Simulation summary

silicon, In_{Si}-B_{Si} associate, charge -1, spin 1/2, about C3v symmetry, nucleus: Si with 4 Si at 2.36 Å, 5.69 Å from the atom with the most spin, mean of 3 alike / PBEsol on HSE06 geometries / spin density integrated over the atom's Voronoi cell 0.012 electrons